First-principles data

Q: What does RPBE give for Pt/Hf(0001) (single adatom, B step, triangular microfacet) (remark: the same calculation in r2SCAN+rVV10 missed its lab check on barriers; the program warned about an electronic state)?
A: The hopping activation energy along the base of the step is 0.211 eV, the Ea for step descent by hopping (initial state at the upper step edge) is 1.344 eV and the Ehrlich–Schwöbel barrier via hopping (saddle-point energy at the step minus that on the terrace) is 0.962 eV.

Task: estimate the harmonic transition-state theory on rev-vdW-DF2 result for the cleavage of Si3H8* into SiH3SiH2SiH2* and H* on the (100) face of Co/Si-terminated CoSi predosed with 0.6 iPr-dad per square nanometre (1.56 nm² cell, iPr-dad: 1,4-diisopropyl-1,4-diazabutadiene) (remark: this method missed its lab check on clean surfaces' barriers; an adsorbate has partly split; an adsorbed state may be short-lived; it may split as it lands).
Answer: lg(k_fwd/s⁻¹) at 200 °C 10.0, lg(k_fwd/s⁻¹) at 300 °C 10.6 and lg(k_fwd/s⁻¹) at 400 °C 11.0

Task: estimate the r2SCAN ΔSCF on r2SCAN+rVV10 geometries result for an N atom (bonded to C and N, and to Co of the surface) of intact adsorbed 1,2,4-triazole on bare Co(0001) slab (coverage 1.19 per nm²) (remark: not checked against measurements).
Answer: core-level N 1s binding-energy shift (relative to N bonded to C and N in gaseous triazole, after adding the adsorbate-free surface's work function) -0.62 eV, initial-state part of the N 1s shift (relative to N bonded to C and N in gaseous triazole, after adding the adsorbate-free surface's work function) 2.32 eV and final-state (screening) part of the N 1s shift (relative to N bonded to C and N in gaseous triazole, after adding the adsorbate-free surface's work function) -2.94 eV

Q: What does PBEsol at r2SCAN's lattice give for Be on Ga's site next to a vacancy of Sb in zinc-blende GaSb (F-43m) (charge +2, C3v symmetry)?
A: The mean bond length d_Be–Sb from the defect Be to its 3 nearest Sb atoms (64-atom host supercell, 1×1×1 k-mesh) is 2.411 Å.

Task: estimate the DFT-r2SCAN result for an O atom (bonded to 1 Ga and 2 Zn at 1.82 to 1.94 Å) in Ga-Zn-O in the amorphous phase (Ga:Zn at. ratio 5:1) (defect-free, quenched sample 7) (remark: such values missed their lab check; a learned potential made the glass).
Answer: NQCC C_Q for ¹⁷O 4.74 MHz and electric field gradient asymmetry parameter 0.62

Task: estimate the r2SCAN+rVV10 result for Ho-doped polar orthorhombic ZrO2 (Pca2₁) with Ho on 6.25% of cation sites and charge-compensating vacancies on 1.56% of O sites (stress-free, one quasi-random Zr30Ho2O63 cell, single domain, axis 1 the long one and 3 along the polarization as counted from fluorite) (remark: not checked against measurements).
Answer: 33 component of the piezoelectric strain tensor d -2.6 pm/V, 31 component of the piezoelectric strain tensor d -1.3 pm/V, 32 component of the piezoelectric strain tensor d -3.5 pm/V, 15 component of the piezoelectric strain tensor d -2.3 pm/V, 24 component of the piezoelectric strain tensor d 8.7 pm/V and effective d33,f of a film clamped by its substrate, along c -4.14 pm/V

Task: estimate the LAK on r2SCAN geometries result for an In atom (bonded to 5 O; 3.62 Å from the defect) at an O vacancy holding one H (charge +1; as H on metal; the missing O was bonded to 2 In and 1 Ga; nearest metals Ga at 1.8 Å, In at 2.5 Å, In at 2.5 Å, Zn at 3.2 Å and In at 3.6 Å) in amorphous In-Ga-Zn oxide (In:Ga:Zn = 5:1:6) (remark: such values missed their lab check, which had only other elements; a learned potential made the glass).
Answer: ¹¹⁵In NQCC (C_Q) 356 MHz

Q: What does transition-state theory on HSE06-D3(BJ)//r2SCAN+rVV10 give for the reaction OH* + N2H4 → NHNH2* + H2O (surface group's replacement) on hydroxyl-terminated β-Ga2O3(010), 5.8 terminal OH and 5.8 bridging OH per nm² (1.37 nm² cell) (remark: not checked against measurements; the barrier may be largely the molecule's release from another site; the products lie above the transition state)?
A: The log rate (base 10, s⁻¹ per free site) with the gas at 1 Torr as the initial state, at 300 °C is 3.3, the log rate (base 10, s⁻¹ per free site) with the gas at 1 Torr as the initial state, at 400 °C is 3.0, the log10(k/s⁻¹) from the adsorbed state at 100 °C is -0.7, the log10(k/s⁻¹) from the adsorbed state at 200 °C is 2.1, the log10(k/s⁻¹) from the adsorbed state at 300 °C is 3.9 and the log10(k/s⁻¹) from the adsorbed state at 400 °C is 5.2.

Q: What does rev-vdW-DF2 give for the reaction CoCp(CO)2* → CoCp(CO)* + CO* on Si-terminated CoSi2(111) precovered with 8.1 H per nm² (1.49 nm² cell) (remark: this method missed its lab check on clean surfaces' barriers; the layer has a lower arrangement that the search missed; it binds differently on the clean surface)?
A: The TS energy shift, covered minus clean surface, gas-referenced is -0.28 eV.

Task: estimate the DFT-r2SCAN result for Zn_Al near the a-Al2O3/a-InGa3Zn2O8 interface (1.5 Å into the amorphous Al2O3 from interface 1, at a site bonded to 4 O) (remark: one site in one model; shallow levels aren't counted).
Answer: equilibrium charge state over the entire bandgap of amorphous InGa3Zn2O8 -1 e

Task: estimate the r2SCAN+rVV10//rev-vdW-DF2 result for the decomposition of SiHCl3* into SiHCl2* and Cl* over Si-terminated C54 TiSi2(111) with N(CH3)2 preadsorbed at 3.7 × 10¹⁴ cm⁻² (1.36 nm² cell) (remark: the same calculation in rev-vdW-DF2 missed its lab check on clean surfaces' barriers; the barrier may be too high, as the path starts above the reactants' lowest state; the surface itself rearranges; only an estimate, as no saddle converged).
Answer: activation energy (Ea) relative to the adsorbed reactant state 1.15 eV and transition-state energy referenced to the vapor-phase reactant 0.75 eV

Q: What does rev-vdW-DF2 give for Al(CH3)(ads) on Ni2Al3(10-11) with Al termination?
A: The shortest Al(adsorbate)–Al(surface) bond length is 2.61 Å, the Al-C bond length of the adsorbed species is 1.98 Å and the C-H bond length of the adsorbed species is 1.10 Å.

Q: What does DFT-r2SCAN give for TeZn (F-43m) (in shear on (111) along [11-2], other stresses relaxed)?
A: The separation of the zinc–tellurium neighbours most extended by the load when sheared to 38.5% strain is 2.748 Å, the separation of the zinc–tellurium neighbours most extended by the load when sheared to 42% strain is 2.761 Å, the separation of the zinc–tellurium neighbours most extended by the load when sheared to 45.5% strain is 2.777 Å, the separation of the zinc–tellurium neighbours most extended by the load when sheared to 49% strain is 2.795 Å, the separation of the zinc–tellurium neighbours most extended by the load when sheared to 52.5% strain is 2.819 Å and the separation of the zinc–tellurium neighbours most extended by the load when sheared to 56% strain is 2.853 Å.

Task: estimate the RPBE//rev-vdW-DF2 result for the reaction MoH2Cp2* + H* → MoH2(Cp)* + CpH* on Mo(111) (remark: an adsorbate's ring lies on the surface, and has nearly left its metal; the saddle is only one stage's, and another may be higher; the barrier may be far too high, as the path may not begin at the reactant's lowest pose; DFT didn't follow the whole path).
Answer: activation energy relative to the separately adsorbed reactants 1.82 eV

Task: estimate the PBEsol at r2SCAN's lattice result for the N(O)–P(Si) complex in hafnon (HfO4Si) (charge 0, Cs symmetry, local vibrational mode: the highest of 2, mainly a stretch of P-N) (remark: its lab check passed, but had no case like this).
Answer: ν_harm 1184 cm⁻¹

Task: estimate the HSE06 on r2SCAN geometries result for an In atom (bonded to 6 O; 3.99 Å from the defect) at interstitial H (charge -1; as H on metal; nearest metals Zn at 1.6 Å, Zn at 1.7 Å, Zn at 2.7 Å, In at 2.9 Å and Zn at 3.2 Å) in amorphous In-Zn oxide (In:Zn = 1:3) (remark: such values missed their lab check, which had only other elements; a learned potential made the glass; usually not the lowest form at this charge; includes a lasting rearrangement of the glass).
Answer: ¹¹⁵In NQCC (C_Q) -213 MHz

Q: What does ωB97X-D3(BJ) give for the first-order saddle point along the gas-phase abstraction path from RuCl4 + CH3 to RuCl3 + CH3Cl (doublet path)?
A: The abs(ν_imag) is 228 cm⁻¹, the length of the additional Ru-C bond between the two reactants is 2.02 Å, the Ru–C Mayer BO (additional inter-reactant bond) is 0.75, the length of the additional Ru-H bond between the two reactants is 1.87 Å, the Ru–H Mayer BO (additional inter-reactant bond) is 0.23 and the total Hirshfeld charge of the reactant 1 fragment is -0.16 e.

Task: estimate the LAK on r2SCAN geometries result for an O atom (bonded to 1 In, 1 Ga and 1 Zn; 3.83 Å from the defect) at an O vacancy holding one H (charge +1; as H on metal; the missing O was bonded to 1 In and 3 Zn; nearest metals Zn at 1.9 Å, Zn at 2.3 Å, Zn at 2.5 Å, In at 2.8 Å and Zn at 3.8 Å) in amorphous In-Ga-Zn oxide (In:Ga:Zn = 2:1:2) (remark: such values missed their lab check; a learned potential made the glass).
Answer: NQCC C_Q for ¹⁷O 3.99 MHz

Task: estimate the LC-ωPBE-D3(BJ)/SMD//B3LYP-D4 result for the aqueous oxidation of the Si-H bond of Si-H at a corner of a ten-atom cage cut from silicon and capped with H, as on a (111) face (a cluster model of silicon) by peracetic acid (3 further explicit waters, etchant at 1 mol/L, an alternative to the lowest path found, multistep oxidation) (remark: this method missed its lab check).
Answer: ΔG‡(25 °C, largest rise from reactants or any earlier minimum) 162.3 kJ/mol

Task: estimate the r2SCAN+rVV10 result for the band of the O-H stretch of hydrogen-bonded OH bonded to Si (one mode per cell) at the reacting site before the step O-HfCl3* + MeOH → O-HfCl2(OMe)* + HCl (earlier: HfCl4 binds at O-H and loses Cl as HCl) on hydroxylated α-cristobalite SiO2(101) (single silanols, 4.9 OH/nm²) (1.6 nm² cell) (remark: not checked against measurements).
Answer: surface-normal component of the infrared intensity per cell 110 km/mol

Task: estimate the ωB97M-V/SMD//B3LYP-D4 result for the oxidative attack of aqueous H2O2, together with NH3, on the Si–Ge bond of the SiGe model cluster Si(GeH3)2(OH)-GeH3 (3 further explicit waters, etchant at 1 mol/L, its parts already together, multistep oxidation) (remark: this method missed its lab check).
Answer: Gibbs free energy of the reactant complex relative to the separated reactants at 25 °C 18.1 kJ/mol, Gibbs free energy of the first transition state (Si-O bond formation) relative to the separated reactants at 25 °C 68.7 kJ/mol, ΔG of the adduct intermediate with respect to the separate reactants at 25 °C 31.5 kJ/mol, Gibbs free energy of TS2 (Ge–O bond formation, Si–Ge and O–O bond cleavage, H transfer) relative to the separated reactants at 25 °C 57.2 kJ/mol and Gibbs free energy of the product complex relative to the separated reactants at 25 °C -428.6 kJ/mol

Q: What does HSE06-D3(BJ)//r2SCAN+rVV10 give for the reaction Ga* + 3 F* + 2 H2O(g) → Ga vacancy + GaF(OH)2(g) + 2 HF(g) at a top Ga atom (originally bonded to 5 F) on 5-coordinated surface site of GaF3 (01-12) (2.01 nm² cell) (remark: r2SCAN+rVV10 missed its lab check on which materials etch)?
A: The overall reaction energy, normalized per atom removed is 4.58 eV.

Task: estimate the ωB97M-V//ωB97X-D3(BJ) result for gaseous Co(NH2)(cod) (name: amido(1,5-cyclooctadiene)cobalt) (remark: the singlet is spin-contaminated, so the true gap may differ much).
Answer: ΔE_elec(singlet − triplet) 0.46 eV

Task: estimate the ωB97M-V/C-PCM//B3LYP-D4 result for the reaction of HF2⁻ with SiF3-C2H5 in water that breaks the Si-C bond (cluster model of an as-made or post-plasma low-k film) (3 further explicit waters, etchant at 1 mol/L, associative path) (remark: this method missed its lab check).
Answer: Gibbs free energy of the reactant complex relative to the separated reactants at 25 °C 32.9 kJ/mol, Gibbs free energy of the first transition state (Si-F bond formation) relative to the separated reactants at 25 °C 37.6 kJ/mol, ΔG of the first intermediate (adduct) vs. separated reactants at 25 °C 11.0 kJ/mol, Gibbs free energy ΔG at 25 °C of the second transition state, in which the Si–F bond forms and hydrogen is transferred, referenced to infinitely separated reactants 41.9 kJ/mol, Gibbs free energy change from the separated reactants to the second intermediate, an adduct, at 25 °C 46.3 kJ/mol and third-transition-state Gibbs energy measured from the separated reactants, for breaking of the Si-C bond and transfer of H, 25 °C 116.9 kJ/mol

Q: What does r2SCAN+rVV10 give for a surface Cu atom (bonded to 8 Cu, and to Si of the adsorbate; level with the adsorbate-free surface's top heavy atom; one of 2 alike) beside reacted Si2H6 (split into 2 × SiH3 (on Cu)) on bare Cu(100) slab (coverage 0.99 per nm²) (remark: other products may be lower)?
A: The smallest bonded Cu–Cu distance is 2.49 Å, the longest Cu–Cu bond length is 2.57 Å and the substrate–adsorbate bond distance d(Cu–Si) is 2.44 Å.

Q: What does DD-PBE0 on HSE06 geometries give for the Ga(Al)–Ge(Al) complex in corundum (Al2O3) (charge 0, spin 1/2, about C3 symmetry, nucleus: Al with 6 O at 1.84 to 1.98 Å, 3.59 Å from the atom with the most spin, mean of 3 alike) (remark: this charge is never the stable one; the isotropic part lacks core polarization)?
A: The ²⁷Al isotropic hyperfine coupling constant is 6.10 MHz and the ²⁷Al anisotropic hyperfine constant b (A∥ = a + 2b) is 0.61 MHz.

Task: estimate the RPBE ΔSCF on r2SCAN+rVV10 geometries result for an O atom (bonded to Mo, and to Ir of the surface) of intact adsorbed MoOCl4 on Ir(111) with one fcc-bound O atom per four top-layer Ir atoms (2×2 periodicity) (coverage 0.98 per nm²) (remark: not checked against measurements; at best metastable, as a reacted form is lower).
Answer: ΔBE(O 1s) vs. O bonded to Mo in MoOCl4(g) (adsorbate-free surface work function Φ added) -3.15 eV

Q: What does RPBE//rev-vdW-DF2 give for the reaction RhO(EtCp)* → Rh(EtCp)* + O* on Rh(100) (remark: a bond is so stretched that an adsorbate may be little more than its pieces)?
A: The activation energy (Ea) relative to the adsorbed reactant state is 0.46 eV.

Q: What does DFT-HSE06 give for Y-doped wurtzite ZnO with Y on 4.17% of cation sites and charge-compensating vacancies on 2.08% of cation sites (stress-free, one quasi-random Zn45Y2O48 cell) (remark: not checked against measurements)?
A: The low-frequency dielectric constant for E ⊥ c, clamped cell is 8.64 and the c-axis static dielectric constant, strain-clamped is 9.85.

Q: What does LDA on r2SCAN+rVV10 geometries give for the short-circuited W(110)/Pca2_1-ZrO2(001)/W(110) heterostructure (8 cation planes thick, bcc W strained to fit the film, abrupt single-domain model, polarization counted from cubic fluorite, with 1/2 F added for each outermost cation at its top interface, polarized toward the top interface) (remark: not checked against measurements; includes any change in the interface's reconstruction)?
A: The energy change from the stoichiometric interface (relative to F2 at 0 K, uncorrected) is -4.20 eV per F added.

Task: estimate the transition-state theory on r2SCAN+rVV10 result for the etch step (*Si)2Si(OH)2 + H2O(g) + H2O(g) → (*Si)Si(OH)3 + *SiH + H2O(g) (H2O breaking the Si-Si back bond, with a second H2O as the proton's relay; once the site has reacted with 1 H2O) on Si0.5Ge0.5(100)-(2×1), with one H on each dimer atom (at the Si that starts bonded to O at 1.64, O at 1.65, Si at 2.36 and Si at 2.36 Å, whose 2.36 Å bond breaks, 1.22 nm² cell) (remark: this method missed its lab check on barriers; one random arrangement of the alloy).
Answer: log10(k/s⁻¹) for barrier crossing from the adsorbed state at 25 °C -12.6, log10(k/s⁻¹) for barrier crossing from the adsorbed state at 250 °C -2.5 and log10(k/s⁻¹) for barrier crossing from the adsorbed state at 600 °C 2.8

Q: What does DFT-r2SCAN give for the S(i) defect in CTi (Fm-3m) (most stable site, S takes a site of C and pushes that atom out, S next to 6 Ti, host C displaced off the lattice sites)?
A: The minimum S-Ti distance is 2.31 Å and the distance from S to the nearest ideal C lattice site (vacant) is 0.04 Å.